Computed values

formula & system & method & TS energy vs. gas-phase reactant [eV] & change in transition-state energy from the clean surface, with both energies relative to the gas [eV] \\
\hline
the reaction Mo(N(CH3)2)4* → Mo(CH3NCH2)(N(CH3)2)3* + H* on Mo(110) precovered with 11.4 H per nm² & 1.75 nm² cell & RPBE//rev-vdW-DF2 & 1.31 & 1.57 \\